Simulation summary

* Mo(110) (clean) vs. a-SiO2 (4.1 OH nm⁻²), initial uptake of HfCl4 after the inhibitor 3-hexyne (100 Pa; a layer with a one-molecule gap in each cell wherever it stays), under 10 Pa of precursor: transition-state theory on optB88-vdW//r2SCAN+rVV10 (no better than guessing on published processes) (remark: r2SCAN+rVV10 missed its lab check on sticking probabilities; first steps on ideal surfaces, not a film's selectivity; one patch of a glass that a learned potential made; the slab has a lower form; this approach missed its lab check on selectivity; uptake on Mo(110) is rough) log10 of the uptake rate ratio of Mo(110) to SiO2 at 150 °C -2.7, log10 of the uptake rate ratio of Mo(110) to SiO2 at 250 °C -2.9